First-principles data

α-cristobalite SiO2(101) surface with 4.9 single silanol groups per nm², band of the antisymmetric Mo-Cl stretch of Cl bonded to Mo (the lower in wavenumber of 2 such; one mode per cell) at the reacting site before the step O-MoCl4* + AlEt3 → O-MoEtCl3* + AlEt2Cl (earlier: MoCl5 binds at O-H and loses Cl as HCl), 1.6 nm² cell / rev-vdW-DF2 (remark: such values missed their lab check in r2SCAN+rVV10; less sure, as it couples to atoms that were held) / harmonic frequency ω 372 cm-1